Calculated properties

Compound & Functional & Remark & n-type barrier height [eV] & p-type barrier height [eV] \\
\hline
In2Ge2O7(010) (C2/m) with a Ta2Se(001) (P4/nmm) overlayer & r2SCAN+rVV10 with HSE06 band edges & this method failed a lab check: a barrier's change between two metals on one substrate & 0.34 & 3.53 \\